DFT results

the transition state of the gas-phase protolysis NbHCl4 + H2 → NbH2Cl3 + HCl (singlet path) was studied in ωB97X-D3(BJ), where its Nb-Cl distance (breaking bond) equals 2.68 Å, its Nb-Cl Mayer bond order (breaking bond) equals 0.50, its H-H distance (breaking bond) equals 1.17 Å, its H-H Mayer bond order (breaking bond) equals 0.20, its Nb-H distance (forming bond) equals 1.80 Å and its Nb-H Mayer bond order (forming bond) equals 0.71.